Experiment gives BaBi2O6 (P-31m) an optical gap of 2.6 eV (diffuse reflectance).
Task: estimate the DFT (r2SCAN) result for BaBi2O6 (space group P-31m).
Answer: calculated energy band gap 1.9 eV

Task: estimate the DFT (r2SCAN) result for trigonal Be14Pd2CoLi (space group P3m1).
Answer: calculated energy band gap 0.0 eV